Calculated properties

| Compound | Case | Method | Remark | Ground-state Bader charge of Al [e] | net Bader charge of the core-ionized aluminum atom, core-hole charge included [e] | Difference between the highest and lowest initial-state Al 2p3/2 shifts of like atoms [eV] |
|---|---|---|---|---|---|---|
| hydroxylated α-Al2O3(1-102) (4.1 terminal OH/nm², 4.1 bridging OH/nm²) | surface Al atom (bonded to 5 O, and to Cl of the adsorbate; 1.7 Å below the adsorbate-free surface's top heavy atom; one of 2 alike) beside the adsorbed product of the step O-H* + HfCl4 → O-HfCl3* + HCl, coverage 0.82 per nm² | r2SCAN on r2SCAN+rVV10 geometries | the product may have lower forms | 2.50 | 2.89 | 0.11 |